Computed values

Task: estimate the r2SCAN+U and HSE06 result for CaFe2F10 (Pc).
Answer: optical permittivity ε_opt 2.41, ionic contribution to the dielectric constant 3.76, optical refractive index 1.55, birefringence Δn 0.006, reflectivity below the band gap 0.047 and electronic polarisability 14.3 Å³ per formula unit

Q: What does r2SCAN and r2SCAN+rVV10 give for Zn2P2Se6 (zinc phosphorus triselenide) (R-3, no. 148)?
A: The optical permittivity ε_opt is 7.71, the ionic contribution to the dielectric constant is 7.94, the optical refractive index is 2.78, the birefringence Δn is 0.711, the reflectivity below the band gap is 0.221 and the electronic polarisability is 37.6 Å³ per formula unit.

Task: estimate the r²SCAN result for SrO (strontia) (P63/mmc, no. 194).
Answer: optical permittivity ε_opt 3.56, ionic contribution to the dielectric constant 11.8, optical refractive index 1.89, birefringence Δn 0.013, reflectivity below the band gap 0.094 and electronic polarisability 3.76 Å³ per formula unit
In the lab, SrO (NaCl type, Fm-3m) shows an electronic permittivity of 3.31. In the lab, SrO (rock-salt, Fm-3m) shows a refractive index of 1.87 (at 589 nm).

Task: estimate the r²SCAN result for LaYCrN4 (P21/m) (remark: has imaginary modes).
Answer: optical permittivity ε_opt 6.93, optical refractive index 2.63, birefringence Δn 0.049, reflectivity below the band gap 0.202, electronic polarisability 16.0 Å³ per formula unit and wavenumber of the highest-lying longitudinal polar phonon 943 cm^-1